Calculated properties

## the aqueous oxidation of the Ge-Ge bond of GeH(GeH3)(SiH3)-GeH3 (a cluster model of SiGe) by H2O2, 3 further explicit waters, etchant at 1 mol/L, one-step oxidation
ωB97M-V/C-PCM//B3LYP-D4 results
remark: this method missed its lab check; ωB97M-V's barriers for Ge and SiGe are far above those from measured etch rates
log10 of the per-bond transition state theory rate in s⁻¹ at 25 °C in 1 M etchant: -18.0

## non-crystalline In–Ga–Zn oxide with [In]:[Ga]:[Zn] = 2:3:1, O atom (bonded to 2 In and 1 Ga; 3.58 Å from the defect) at interstitial H (charge +1; as a hydroxyl; nearest metals Zn at 2.3 Å, Zn at 2.4 Å, Ga at 2.4 Å, Ga at 2.5 Å and In at 3.0 Å)
r2SCAN meta-GGA results
remark: not checked against measurements; a learned potential made the glass; without the cell's charged background, about 0.2 eV higher per unit of positive charge; with the core hole its sign may differ
O 1s binding energy shift in the initial-state approximation, relative to the O mean in the pristine film: -0.17 eV
O 1s BE shift (initial state only, same atom, defective minus pristine): 0.14 eV

## thermal atomic layer deposition of iridium on Ir(100) from Ir(MeCp)(chd) with HCOOH as the co-reactant, doses: 10 Pa for 2 s then 100 Pa for 10 s, with 5 s purges, chd: 1,3-cyclohexadiene
a mean-field microkinetic model on optB88-vdW//rev-vdW-DF2 (worse than guessing on published processes) results
remark: this model missed its lab check; the precursor already loosens a ligand as it lands; the model has no sink for the precursor's carbon, so any that stays limits growth; no growth of Ir, with solid C favoured; that may be false, as this functional puts deposition too far uphill
net Ir GPC at 100 °C: 0.00 atoms/nm²
net Ir GPC at 200 °C: 0.00 atoms/nm²

## cubic boron monoarsenide, Ba_B center
DD-RSH-CAM results
remark: this method missed its lab check
acceptor ionization energy (1−/0): 0.95 eV
E_CBM - E(1−/0): 0.84 eV

## non-crystalline In–Ga–Zn oxide with [In]:[Ga]:[Zn] = 3:1:2, Zn atom (bonded to 5 O; 3.74 Å from the defect) at an O vacancy (charge 0; the missing O was bonded to 4 In; nearest metals In at 2.0 Å, In at 2.1 Å, In at 2.2 Å, In at 2.6 Å and Ga at 3.5 Å)
r2SCAN meta-GGA results
remark: such values missed their lab check; a learned potential made the glass; includes a lasting rearrangement of the glass
⁶⁷Zn quadrupolar coupling constant C_Q: 17.4 MHz
asymmetry parameter η of the electric field gradient tensor: 0.76

## Cu2O(111) (clean surface), Si atom (in SiH3; bonded to 3 H, and to 3 Cu of the surface) of reacted Si2H6 (split into SiH3 (on Cu and O) and SiH3 (on Cu)), adsorbate coverage of 0.81 per nm²
r2SCAN ΔSCF on r2SCAN+rVV10 geometries results
remark: not checked against measurements; another termination may be more stable; the surface is metastable, as it has a lower form; includes a rearrangement of the slab; other products may be lower
Si 2p3/2 core-level shift (CLS) from the line of Si with bonds to 3 H and to Si in gas-phase Si2H6: -1.19 eV
Si 2p3/2 BE shift due to initial-state effects (ref. Si bound to 3 H and Si in Si2H6 vapour): 1.11 eV
ΔBE_final-state(Si 2p3/2) vs. Si bonded to 3 H and Si in Si2H6(g): -2.30 eV

## Ti(cyclo[CCHCHCHCH]) adsorbed on Al-terminated γ-TiAl(110) precovered with 15.3 Al per nm², lateral cell area: 1.37 nm²
RPBE//rev-vdW-DF2 results
remark: the same calculation in rev-vdW-DF2 missed its lab check on clean surfaces; the surface itself rearranges; the layer rearranges into a higher form than its reference, and a lower one may exist
formation energy relative to Ti(s), CH4(g) and H2(g): 5.20 eV
weakening of adsorption relative to the clean surface (positive if weaker): -0.57 eV

## amorphous In-Zn oxide (In:Zn = 1:3), Zn atom (bonded to 4 O and 1 H; to 5 O without the defect; 2.16 Å from the defect) at an O vacancy holding two H (charge +2; as one H on metal and a hydroxyl; the missing O was bonded to 1 In and 3 Zn; nearest metals In at 1.9 Å, Zn at 2.2 Å, Zn at 2.2 Å, Zn at 2.3 Å and In at 3.3 Å)
LAK on r2SCAN geometries results
remark: such values missed their lab check; a learned potential made the glass
⁶⁷Zn quadrupolar coupling constant C_Q: -17.8 MHz

## non-crystalline In–Ga–Zn oxide with [In]:[Ga]:[Zn] = 2:1:2, Zn atom (bonded to 4 O; 3.88 Å from the defect) at an O vacancy holding one H (charge -1; as H on metal; the missing O was bonded to 3 In and 1 Ga; nearest metals Ga at 1.8 Å, In at 2.2 Å, In at 2.4 Å, In at 2.5 Å and Ga at 3.4 Å)
LAK on r2SCAN geometries results
remark: such values missed their lab check; a learned potential made the glass; it may ionize in a larger cell; metals trap two of the electrons, and in HSE06 such forms are almost never as stable as charge +1
⁶⁷Zn quadrupolar coupling constant C_Q: 24.4 MHz

## ligand-exchange pathway from CrO2Cl2 + SiH2I2 to CrO2ClI + SiH2ClI in the gas phase
transition-state theory with Eckart tunneling on PBE0-D3(BJ)//ωB97X-D3(BJ) results
remark: not checked against measurements
log₁₀[k∞(100 °C)/(cm³ molec⁻¹ s⁻¹)]: -28.5
log₁₀[k∞(200 °C)/(cm³ molec⁻¹ s⁻¹)]: -25.7
log₁₀[k∞(300 °C)/(cm³ molec⁻¹ s⁻¹)]: -23.8
log₁₀[k∞(400 °C)/(cm³ molec⁻¹ s⁻¹)]: -22.5

## cyclo[CH2CH2CH2CH2CH2]* + * → cyclo[CH2CH2CH2CH2CH]* + H* on Mo/Si-terminated MoSi2(110) of the tetragonal polymorph
harmonic transition-state theory on optB88-vdW//rev-vdW-DF2 results
remark: the same calculation in rev-vdW-DF2 missed its lab check on barriers
lg(k_fwd/s⁻¹) at 200 °C: 2.2
lg(k_fwd/s⁻¹) at 300 °C: 4.0
lg(k_fwd/s⁻¹) at 400 °C: 5.2
log10 of the site-normalized backward rate constant in s⁻¹ at unit coverages, 300 °C: 6.5
log10 γ at 300 °C, γ = reaction probability per gas-surface collision: -6.2

## Ca-substituted polar orthorhombic HfO2 with Ca on 6.25% of cation sites and 3.12% of the O sites vacant to compensate it, film orientation (111), biaxial strain 0%, one Hf30Ca2O62 SQS, switching path: uniform, via Pbcm, oxygen through the cation planes
r2SCAN meta-GGA results
remark: not checked against measurements
energy barrier for polarization reversal: 165.7 meV per formula unit
reaction energy of polarization switching, E_final − E_initial, without dopant rearrangement: 0.0 meV per formula unit
half the switched polarization along c: 65.6 μC/cm2

## magnesium aluminum oxide spinel (Fd-3m), Er_Al center
r2SCAN meta-GGA results
remark: this charge state isn't settled
Er–O nearest-neighbour bond length for charge +1: 2.10 Å
Er off-site displacement, q = +1: 0.02 Å

## HfO2/SiO2 on Si0.75Ge0.25(001) strained to Si, Si dangling bond (backed by one Ge, one O and one Si) with Al in place of the Si (charge 0; 0.7 Å into the Si0.75Ge0.25 from the Si0.75Ge0.25/SiO2 interface at the channel's upper face; nearest its centre are Al at 0.0 Å, O at 1.7 Å and Si at 2.4 Å) in a stack
PBEsol on HSE06 geometries results
remark: atoms' shifts narrowly missed their lab check; one small model of the interface; the alloy is an ordered stand-in
defect-induced Si 2p XPS binding energy shift in the initial-state approximation, averaged over the 3 atoms forming the lower-valued of 2 sets located 4.0 Å from the center of the defect: -0.04 eV
change in Si 2p binding energy on introducing the defect (initial-state model, single atom, higher in value of 2 kinds of site 4.0 Å from the defect centre): 0.11 eV

## O vacancy with added N near the amorphous HfO2/amorphous In3GaZn2O8 interface, within non-crystalline In3GaZn2O8, 0.5 Å from interface no. 2
TASK results
remark: one site in one model; the glass itself may hold the carrier; the defect moves or rebonds away from this site; the same calculation in HSE06 missed its lab check
(+5/+1) charge transition level above the a-In3GaZn2O8 VBM: 0.70 eV

## Al(acac)Cl* → Al(acac)* + Cl* on the Al/Ru-terminated RuAl(110) surface, acac: acetylacetonate
r2SCAN+rVV10//rev-vdW-DF2 results
remark: the same calculation in rev-vdW-DF2 missed its lab check; the slab's lower magnetic state isn't used
activation energy from the adsorbed reactant: 0.65 eV

## bare Si(100) p(2×2) surface with tilted dimers, O atom (bonded to H and C) of intact adsorbed phenol, adsorbate coverage of 0.85 per nm²
r2SCAN+rVV10 results
interatomic distance between bonded O and H atoms: 0.97 Å
interatomic distance between bonded O and C atoms: 1.36 Å
height h above the top non-H atom of the adsorbate-free slab: 2.3 Å

## (V_N + H) near the interface of GaN(0001) with overlying Al2SiO5, 0.8 Å inside GaN from interface 2, Al2SiO5/GaN on the (000-1) N face
r2SCAN meta-GGA results
remark: one site in one model; the glass itself may hold the carrier; the passivant doesn't stay bonded at the defect; includes a wider rearrangement of the stack; its depth differs with its charge; the same calculation in HSE06 missed its lab check
(+4/+2) charge transition level above the VBM of GaN: 0.05 eV

## hydroxylated α-Al2O3(0001), with 15.3 bridging OH per nm², reaction W(CO)6 → W(CO)5* + CO (neutral ligand's displacement), 1.37 nm² cell
rev-vdW-DF2//r2SCAN+rVV10 results
remark: not checked against measurements
E_ads before reaction (negative = bound): -0.37 eV
energy of reaction between isolated reactants and isolated products: 0.70 eV
reaction energy for the lowest-energy site found, between separated reactants and separated products: 0.49 eV
reaction energy ΔE, separated reactants → adsorbed products (before desorption): 0.52 eV
product desorption energy: 0.19 eV

## amorphous Ga2O3 network, one Ne atom, lowest-energy interstitial site of one cell, centre 2.45 Å from the nearest pristine host atom, shortest contact with the host Ne···O 2.57 Å
rev-vdW-DF2 on r2SCAN+rVV10 geometries results
remark: not checked against measurements; a learned potential made the glass
solution energy (relative to the free gas, negative if bound): 0.26 eV

## Si_2O≡Si• defect near the interface of the Al-doped HfO2/SiO2/Si(001) stack, 0.4 Å into the Si from interface 4, the lower (001) face of Si against SiO2, total charge 0, reaction: Si• + H2 → Si-H + H
HISS results
remark: one path at one site in one model; the released atom ends up bonded, not free; an end point may not be fully relaxed; the same calculation in HSE06 missed its lab check
reverse reaction barrier: 0.97 eV

## O vacancy with 2 La substituting for 2 neighboring Hf near the a-HfO2/a-SiO2 interface, within non-crystalline HfO2, 2.7 Å from interface no. 1
HSE06 hybrid DFT results
remark: one site in one model
total spin magnetization in charge state -1: 1 μB
largest atomic Hirshfeld spin population, on Hf, charge state -1: 0.28 μB

## pre-reaction complex of the gas-phase protolysis In(CH3)2(OH) + H2O → In(CH3)(OH)2 + CH4, in the singlet electronic state
PBE0-D3(BJ)//ωB97X-D3(BJ) results
remark: not checked against measurements
ΔH(298 K) relative to separated reactants: -58.0 kJ/mol

## H-terminated Ge(100)-(2×1) (one H per dimer atom), surface Ge atom (bonded to H and 2 Ge, and to N of the adsorbate; level with the adsorbate-free surface's top heavy atom) beside reacted NF3 (split into F2N (on Ge) and F (on Ge)), adsorbate coverage of 0.78 per nm²
HSE06 ΔSCF on r2SCAN+rVV10 geometries results
remark: a 3p hole stands in for the 3d one; other products may be lower
Ge 3d5/2 core-level binding energy (CLBE, from the surface's pre-adsorption vacuum level, aligned to one measured peak): 34.24 eV
Ge 3d5/2 relative binding energy (substrate line set to zero): 0.54 eV